Computed values

## YScAu2Ga2 intermetallic (space group P-3m1, trigonal), (11-20) surface plane, 8.8 Å slab
HISS results
remark: doubtful: it includes the strain energy of another functional's geometry
surface energy: 1.62 J/m²

## Ti2GaN (space group R3m), (11-20) surface, 4.4 Å film
PET-OMat-S (machine-learned potential) results
surface energy: 2.01 J/m²